pseudomorphic Zn on Cu(110)
functional: PBEsol
remark: the same calculation in r2SCAN+rVV10 missed its lab check on wetting
energy per atom to add monolayer 1 from the unstrained bulk metal (negative if it wets): -0.52 eV
energy per atom to add monolayer 2 from the unstrained bulk metal: -0.01 eV
energy per atom to add monolayer 3 from the unstrained bulk metal: -0.04 eV
change in surface energy from the first monolayer, against the bulk metal: -0.93 J/m²
binding energy per atom of the first monolayer against free atoms (positive if bound): 2.10 eV
energy per atom to bury the first monolayer under the substrate's top layer: 0.24 eV

pseudomorphic Os on Al(100)
functional: PBEsol
remark: the same calculation in r2SCAN+rVV10 missed its lab check on wetting
energy per atom to add monolayer 1 from the unstrained bulk metal (negative if it wets): 1.40 eV
energy per atom to add monolayer 2 from the unstrained bulk metal: -0.08 eV
energy per atom to add monolayer 3 from the unstrained bulk metal: 0.51 eV
change in surface energy from the first monolayer, against the bulk metal: 2.78 J/m²
binding energy per atom of the first monolayer against free atoms (positive if bound): 8.06 eV
energy per atom to bury the first monolayer under the substrate's top layer: -1.87 eV

Pd(100) substrate with a pseudomorphic Ta coating
functional: PBEsol
remark: the same calculation in r2SCAN+rVV10 missed its lab check on wetting
energy per atom to add monolayer 1 from the unstrained bulk metal (negative if it wets): 0.18 eV
energy per atom to add monolayer 2 from the unstrained bulk metal: -0.35 eV
energy per atom to add monolayer 3 from the unstrained bulk metal: 0.32 eV
change in surface energy from the first monolayer, against the bulk metal: 0.37 J/m²
binding energy per atom of the first monolayer against free atoms (positive if bound): 8.76 eV
energy per atom to bury the first monolayer under the substrate's top layer: -1.45 eV

Al(100) substrate with a pseudomorphic Au coating
functional: PBEsol
remark: the same calculation in r2SCAN+rVV10 missed its lab check on wetting
energy per atom to add monolayer 1 from the unstrained bulk metal (negative if it wets): -0.52 eV
energy per atom to add monolayer 2 from the unstrained bulk metal: 0.14 eV
energy per atom to add monolayer 3 from the unstrained bulk metal: -0.01 eV
change in surface energy from the first monolayer, against the bulk metal: -1.03 J/m²
binding energy per atom of the first monolayer against free atoms (positive if bound): 4.25 eV
energy per atom to bury the first monolayer under the substrate's top layer: 0.02 eV

Pd(111) substrate with a pseudomorphic Nb coating
functional: rev-vdW-DF2
remark: the same calculation in r2SCAN+rVV10 missed its lab check on wetting
energy per atom to add monolayer 1 from the unstrained bulk metal (negative if it wets): 0.18 eV
energy per atom to add monolayer 2 from the unstrained bulk metal: 0.07 eV
energy per atom to add monolayer 3 from the unstrained bulk metal: 0.26 eV
change in surface energy from the first monolayer, against the bulk metal: 0.42 J/m²
energy per atom to bury the first monolayer under the substrate's top layer: -1.05 eV

W(100) substrate with a pseudomorphic Mo coating
functional: RPBE
remark: the same calculation in r2SCAN+rVV10 missed its lab check on wetting
energy per atom to add monolayer 1 from the unstrained bulk metal (negative if it wets): -0.49 eV
energy per atom to add monolayer 2 from the unstrained bulk metal: -0.01 eV
energy per atom to add monolayer 3 from the unstrained bulk metal: -0.02 eV
change in surface energy from the first monolayer, against the bulk metal: -0.77 J/m²
binding energy per atom of the first monolayer against free atoms (positive if bound): 6.15 eV
energy per atom to bury the first monolayer under the substrate's top layer: 0.45 eV

pseudomorphic Ni on bare TiN(111), ending in Ti
functional: r2SCAN+rVV10
remark: this method missed its lab check on wetting; the slab's magnetism may be an artefact
energy per atom to add monolayer 1 from the unstrained bulk metal (negative if it wets): -0.07 eV
energy per atom to add monolayer 2 from the unstrained bulk metal: 0.75 eV
energy per atom to add monolayer 3 from the unstrained bulk metal: 0.57 eV
change in surface energy from the first monolayer, against the bulk metal: -0.15 J/m²
binding energy per atom of the first monolayer against free atoms (positive if bound): 4.92 eV

Mo(100) substrate with a pseudomorphic Ru coating
functional: PBEsol
remark: the same calculation in r2SCAN+rVV10 missed its lab check on wetting
energy per atom to add monolayer 1 from the unstrained bulk metal (negative if it wets): -0.39 eV
energy per atom to add monolayer 2 from the unstrained bulk metal: 0.94 eV
energy per atom to add monolayer 3 from the unstrained bulk metal: 0.55 eV
change in surface energy from the first monolayer, against the bulk metal: -0.63 J/m²
binding energy per atom of the first monolayer against free atoms (positive if bound): 8.16 eV
energy per atom to bury the first monolayer under the substrate's top layer: 0.81 eV